LDA predicts that polar orthorhombic (Pca21) HfO2 with Mg on 3.12% of the cation sites and compensating vacancies on 1.56% of the O sites (clamped to the polar phase's (111) plane at -3% biaxial strain, in its own lowest orientation, one quasi-random Hf31MgO63 cell) (remark: not checked against measurements) has a shortest edge of the pseudocubic cell of 4.933 Å, a middle edge of the pseudocubic cell of 4.962 Å and a longest edge of the pseudocubic cell of 5.109 Å.

PBEsol gives monolayer WSe2 with an adsorbed Ru_6 cluster (unreacted with the surface) (remark: the same calculation in r2SCAN+rVV10 missed its lab check; its magnetic state differs between methods) an energy of the heaped or upright form less the flat-lying form of -2.00 eV.